| Compound | Symmetry | System | Theory | Remark | Result |
|---|---|---|---|---|---|
| InGaN2 | P3m1 | neutral N vacancy (site 1 of 6), 36-atom cell, from the pure elements | DFT (LDA) | doubtful: it includes the strain energy of another functional's geometry | ΔE_f 1.76 eV |
| Mg3Sn | P63/mmc | (0001) surface, 5.1 Å film | DFT (LDA) | - | WF 3.98 eV |
| Ge3Bi3SbAs2Se12 | - | sheet | DFT-PBEsol | doubtful | WF 4.78 eV |
| GeSi9 | R3m | - | PET-MAD-S 1.6 (machine-learned potential) | - | E_form 0.00 eV/atom |
| Ta8C5 | R-3m | - | DFT (r2SCAN) | doubtful: it includes the strain energy of another functional's geometry | E_form -0.66 eV/atom |
| epsilon-iron monosilicide(001) surface | P2_13 | 6.6 Å slab | PET-MAD-S 1.6 (machine-learned potential) | - | surface formation energy 2.69 J/m2 |
| ordered Ge0.375Si0.625 | P3m1 | neutral H_i center, calculated in a cell of 32 atoms | DFT-PBE | - | largest host-atom relaxation distance 0.448 Å |
| MgCdTeSe | I212121 | - | PBE+D3 | - | atomic volume 30.9 Å3/atom |